r²SCAN run on Ba3PdPt (space group C2/m, No. 12) finished: absorption cross section per unit volume of a small sphere in water from 400 to 700 nm = 24 μm²/μm³, absorption cross section per unit volume of a small sphere in water from 700 to 1350 nm = 11 μm²/μm³
r²SCAN run on TiCo4Ga3 (space group I4/mmm, No. 139) finished: absorption cross section per unit volume of a small sphere in water from 400 to 700 nm = 10 μm²/μm³, absorption cross section per unit volume of a small sphere in water from 700 to 1350 nm = 5.3 μm²/μm³
r²SCAN run on YMg4Ni (space group Pmma, No. 51) finished: absorption cross section per unit volume of a small sphere in water from 400 to 700 nm = 19 μm²/μm³, absorption cross section per unit volume of a small sphere in water from 700 to 1350 nm = 4.7 μm²/μm³
r²SCAN run on YRe2 (space group P63/mmc, No. 194) finished: absorption cross section per unit volume of a small sphere in water from 400 to 700 nm = 13 μm²/μm³, absorption cross section per unit volume of a small sphere in water from 700 to 1350 nm = 3.3 μm²/μm³